Task: estimate the RPBE on rescaled rev-vdW-DF2 geometries result for Br_Ti in C49-TiSi₂(021) (Si termination, site depth 4.5 Å) (axes a < c < b, Br relaxes off the site) (remark: the same calculation in rev-vdW-DF2 missed its lab check on pure metals; the real surface would probably be partly covered by its own adatoms; metastable, as a structure with a displaced host atom lies over 1 eV lower).
Answer: E_sub (Br from HBr(g) − ½H₂(g), Ti to Ti(s)) 6.99 eV

Task: estimate the RPBE on rescaled rev-vdW-DF2 geometries result for Rh_Sc in Al₃Sc(111) (Al/Sc-terminated, site depth 0.2 Å) (remark: the same calculation in rev-vdW-DF2 missed its lab check on pure metals).
Answer: substitutional energy of Rh at the Sc site (μ_Rh and μ_Sc from the pure solids) 0.09 eV and impurity segregation energy, E(this site) − E(same site type 4.9 Å deep) -0.71 eV